Calculated properties

FeRh2Sn [I4/mmm, No. 139]
functional: PET-OMat-S (machine-learned potential)
volume: 15.3 Å³ per atom

SiGe2 [P-3m1, No. 164]
functional: DFT (PBEsol)
volume: 21.8 Å³ per atom